| Formula | Symmetry | Case | Theory | Result |
|---|---|---|---|---|
| cubic MgO | Fm-3m, cubic | sodium substitutional on magnesium next to a magnesium vacancy, charge -1, spin 1, about C2v symmetry, nucleus: Mg with 6 O at 2.02 to 2.17 Å, 2.17 Å from the atom with the most spin, mean of 2 alike | PBEsol on HSE06 geometries | quadrupole coupling eQVzz/h of ²⁵Mg 1.73 MHz; net spin on the atom (in its Voronoi cell) 0.007 electrons |
| 4H-SiC | - | magnesium substitutional on silicon next to a nitrogen substitutional on carbon, 4H polytype, charge +1, spin 1, on the hexagonal site of C and the quasi-cubic site of Si, about Cs symmetry, nucleus: Mg with 1 N at 2.04 Å and 3 C at 2.13 to 2.14 Å, part of the defect, 2.13 Å from the atom with the most spin | HSE06 | quadrupole coupling eQVzz/h of ²⁵Mg -9.25 MHz; field-gradient asymmetry η 0.13; net spin on the atom (in its Voronoi cell) 0.098 electrons; net s spin on the atom (in its PAW sphere) -0.009 electrons; net p spin on the atom (in its PAW sphere) 0.037 electrons; net d spin on the atom (in its PAW sphere) 0.014 electrons |
| β-Si3N4 | P63/m | C on N's site next to Mg on Si's site, charge 0, spin 1/2, on the N site with 3 Si at a mean 1.73 Å, about C1 symmetry, nucleus: Mg with 3 N at 1.90 to 1.92 Å and 1 C at 2.27 Å, part of the defect, 2.27 Å from the atom with the most spin | DD-PBE0 on HSE06 geometries | quadrupole coupling eQVzz/h of ²⁵Mg 23.9 MHz; net spin on the atom (in its Voronoi cell) 0.054 electrons |